First-principles data

formula & functional & length of the breaking C-H bond in the transition state [Å] & ν‡ (magnitude of the imaginary frequency, fixed slab) [cm-1] & net Bader charge on the adsorbate in the activated complex [e] & zero-point energy correction to the forward activation energy [eV] \\
\hline
the reaction cyclo[C(CH2CH2)CH(O)CHCHCHCH]* → cyclo[C(CH2CH)CH(O)CHCHCHCH]* + H* on Ru(10-11) & rev-vdW-DF2 & 1.65 & 813 & -1.27 & -0.12 \\